Computed values

gaseous Ge(SiH3), name: (silyl)germanium
functional: ωB97M-V//ωB97X-D3(BJ)
Ge 4p contribution to the hole orbital after ionisation without geometry relaxation: 91 %
H 1s contribution to the hole orbital after ionisation without geometry relaxation: 5 %
root-mean-square (RMS) radius of the orbital from which the electron is removed in vertical ionization: 1.8 angstrom

gaseous GeH2(PH3), name: dihydrido(phosphine)germanium
functional: ωB97M-V//ωB97X-D3(BJ)
Ge 4p contribution to the hole orbital after ionisation without geometry relaxation: 56 %
Ge 4s contribution to the hole orbital after ionisation without geometry relaxation: 22 %
H 1s contribution to the hole orbital after ionisation without geometry relaxation: 17 %
root-mean-square (RMS) radius of the orbital from which the electron is removed in vertical ionization: 1.7 angstrom

gaseous GeMe(OH)2, name: dihydroxo(methyl)germanium
functional: ωB97M-V//ωB97X-D3(BJ)
Ge 4p contribution to the hole orbital after ionisation without geometry relaxation: 36 %
O 2p contribution to the hole orbital after ionisation without geometry relaxation: 22 %
Ge 4s contribution to the hole orbital after ionisation without geometry relaxation: 20 %
C 2p contribution to the hole orbital after ionisation without geometry relaxation: 11 %
proportion of the orbital vacated on vertical ionisation lying outside the occupied shells of the free atoms: 6 %
root-mean-square (RMS) radius of the orbital from which the electron is removed in vertical ionization: 1.8 angstrom